Simulation summary

Calculations on GeTaF7 (P21) with r2SCAN+rVV10 yield a monolayer ionization energy of 8.21 eV, a monolayer electron affinity of 3.08 eV, a monolayer thickness between outermost atomic centers of 3.60 Å, an interlayer spacing in the crystal of 4.86 Å and a d_min (interlayer, atom to atom) of 2.56 Å. Calculations on TiAl3-type Pd3In(001) surface (I4/mmm) (outermost layer PdIn, subsurface 2 Pd) with r²SCAN yield a vacuum work function of 4.42 eV. With r2SCAN with HSE06 band edges, we obtain for a missing Zn atom (V(Zn)) in Mg2ZnO3 (P-3m1) a photoluminescence linewidth at room temperature for recombination of a conduction-band electron with the defect in charge state -1 of 0.66 eV. With r2SCAN+rVV10, we obtain for MnNb2Te6(20-1) surface (C2/m) (outermost layer Te, subsurface 2 Te) a surface formation energy of 0.23 J/m^2. With r2SCAN with HSE06 band edges, we obtain for a C substitutional on P (C(P)) in cobalt triphosphide skutterudite (in the growth that favours it most) an E_form at the VBM (q = 0) of 2.43 eV and an E_form at the VBM (q = -1) of 2.44 eV. With HSE06, we obtain for y-yttrium disilicate(011) surface (outermost layer O, subsurface O, from the bulk band edges) an electron affinity (EA) of 1.85 eV. With r²SCAN, we obtain for the (001) surface of BaPdGe3 (I4mm) (ending in half a plane of Ba over Ge) a vacuum work function of 2.23 eV. With HSE06, we obtain for La3GaOS5(001) surface (Pnma) (outermost layer GaS, subsurface S and La, from the bulk band edges) an E_vac − E_VBM of 7.04 eV. With r²SCAN, we obtain for CrFe3Al2(001) surface (Cmmm) (outermost layer 3 Al, subsurface 3 Fe and, on the other side, outermost layer 3 Fe, subsurface Cr2Al) an average surface energy of 2.11 J/m^2 and a tensile surface stress averaged over both faces and all in-plane directions of 2.2 N/m. Calculations on a missing Se atom (V(Se)) in zinc-blende beryllium selenide (F-43m) with r2SCAN with HSE06 band edges yield a zero-phonon transition energy for electron capture by the q = +2 defect of 1.79 eV, an E_rel (e⁻ capture at q = +2) of 0.53 eV, a mean phonon energy of the q → q − 1 electron-capture transition with q = +2 of 34 meV, a Huang–Rhys factor (lower bound) for electron capture in the +2 charge state of 15.8, a classical barrier for electron capture by multiphonon emission at a center of charge +2 of 0.74 eV and a vertical emission energy for radiative electron capture by the +2 state of 1.26 eV. Calculations on a P substitutional on N (P(N)) in lithium cyanamide (I4/mmm) (in the growth that favours it most) with r2SCAN with HSE06 band edges yield a defect formation energy with E_F halfway between the VBM and CBM of 2.21 eV. With r2SCAN with HSE06 band edges, we obtain for a Cl substitutional on O (Cl(O)) in β-lithium orthotantalate (C2/c) (site 8f at 0.06 0.14 0.62) (remark: further charges may be stable) a (+1/0) thermodynamic transition level above the valence band edge of 4.49 eV and a (+1/0) thermodynamic transition level below the conduction band edge of 1.73 eV. With r²SCAN, we obtain for NiCoAsO6(0001) surface (P-31c) (outermost layer 3 O, subsurface CoAs) a vacuum work function of 8.37 eV. Calculations on interstitial As (As(i)) in Sr4As2O (I4/mmm) with r2SCAN+rVV10 with HSE06 band edges yield a photoluminescence linewidth at room temperature for recombination of a conduction-band electron with the defect in charge state 0 of 0.38 eV. With r2SCAN+U, we obtain for the (010) surface of Ba2FeO4 (P21/c) (ending in BaO over BaO) a surface formation energy of 0.70 J/m^2. Calculations on the (103) surface of Cu2InGaSe4 (I-42m) (ending in half a plane of Cu over Se) with r²SCAN yield an average surface energy of 0.45 J/m^2 and a tensile surface stress averaged over both faces and all in-plane directions of 0.2 N/m.